Computed values

* Σ89 (13 3 0)[001] symmetric tilt grain boundary in bcc Mo: r²SCAN (remark: this method missed its lab check) γ$_{GB}$ 2.102 J m⁻², excess volume per unit area 0.24 Å
* clean Ru(0001) surface, reaction [C5H9O2]* + HfCl4 → Cl* + [C5H9O2]HfCl3* at a full inhibitor layer of pivalic acid (bound by tBuCOOH → C5H9O2* + ½ H2; 3.8 per nm²), 1.57 nm² surface unit cell: rev-vdW-DF2//r2SCAN+rVV10 (remark: not checked against measurements; a product has no bond to the surface, and might desorb) ΔE$_{rxn}$ (separated reactants → adsorbed products) -1.62 eV
* the Σ9 (110) twist grain boundary in bcc Nb: RPBE (remark: not checked against measurements; the cut leaves faces that lie above the crystal's plain ones) work of separation (W$_{sep}$) 3.70 J m⁻²
* Se(SiMe3)2 adsorbed on α-cristobalite SiO2(101) with 4.9 single silanols per nm², coverage 0.61 per nm², intact: ωB97M-V//r2SCAN+rVV10 (remark: the same calculation in r2SCAN+rVV10 missed its lab check) ΔE$_{ads}$ (negative means binding) -0.84 eV
* gas-phase ion-pair formation e⁻ + Hf(OMe)2 → Hf(OMe)⁺ + OCH3⁻ + e⁻: B2GP-PLYP-D3(BJ)//ωB97X-D3(BJ) (remark: not checked against measurements) 0 K thermochemical threshold energy 9.83 eV
* gas-phase reaction Al(CH3CH(CH2)CH3)2Cp → AlCp + CH3CH(CH3)CH2CH2CH(CH3)CH3: RPBE//PBE0-D3(BJ) (remark: not checked against measurements) 298 K enthalpy of reaction -9.1 kJ mol⁻¹
* Hf$_5$Sn$_4$ (P6$_3$/mcm), crystal structure from r2SCAN: LAK a-axis ρ₀λ figure of merit in the constant-mean-free-path approximation 30.9 ×10⁻¹⁶ Ω m², c-axis ρ₀λ figure of merit in the constant-mean-free-path approximation 14.7 ×10⁻¹⁶ Ω m², resistivity times electron mean free path (same λ for all states, from the directional mean of the conductivity) 22.6 ×10⁻¹⁶ Ω m²
* non-crystalline Ga-Zn oxide of metal composition Ga:Zn = 1:2, Zn atom (neighbours O at 1.92, 1.93, 1.98 and 2.16 Å; nearest metal Ga at 2.86 Å; 5.1 Å from the defect) at an O vacancy (charge +1; the missing O was bonded to 1 Ga and 3 Zn; nearest metals Ga at 1.6 Å, Zn at 2.3 Å, Zn at 2.4 Å, Zn at 2.5 Å and Ga at 3.5 Å): r²SCAN (remark: a learned potential made the glass; this form is never the stable one in HSE06) s-orbital spin population in the atom's PAW sphere 0.002 electrons, p contribution to the atom's net spin in its projector augmented-wave (PAW) sphere 0.003 electrons, local d spin magnetization in the PAW sphere 0.003 electrons
* gas-phase dissociative ionization e⁻ + AsH(NMe2) → As(NMe2)⁺ + H + 2 e⁻: CCSD(T)//ωB97X-D3(BJ) (remark: not checked against measurements) 0 K thermochemical threshold energy 9.70 eV
* amorphous In-Ga-Zn-O (In:Ga:Zn = 2:2:1), In atom (bonded to 6 O at 2.07 to 2.61 Å), quenched structure 8, no defects: HSE06 on r2SCAN geometries (remark: such values missed their lab check, which had only other elements; a learned potential made the glass) ¹¹⁵In quadrupolar coupling constant C_Q -150 MHz
* non-crystalline In-Ga oxide of metal composition In:Ga = 3:1, Ga atom (neighbours O at 1.79, 1.82 and 1.83 Å; H at 1.67 Å; nearest metal Ga at 3.06 Å; 1.67 Å from the defect) at an O vacancy holding one H (charge -1; as H on metal; the missing O was bonded to 2 In and 2 Ga; nearest metals Ga at 2.0 Å, In at 2.2 Å, In at 2.4 Å, Ga at 2.5 Å and Ga at 3.3 Å): HSE06 ΔSCF on r2SCAN geometries (remark: not checked against measurements; a learned potential made the glass; it may ionize in a larger cell; metals trap two of the electrons, and in HSE06 such forms are almost never as stable as charge +1; includes a lasting rearrangement of the glass; without the cell's charged background, about 0.2 eV higher per unit of positive charge) ΔE$_B$(Ga 2p) with respect to the pristine-film Ga average -0.11 eV
* the gas-phase dissociative electron attachment e⁻ + SeH(OEt) → SeH + OEt⁻: PBE0-D3(BJ)//ωB97X-D3(BJ) (remark: not checked against measurements) 0 K thermochemical threshold energy 0.55 eV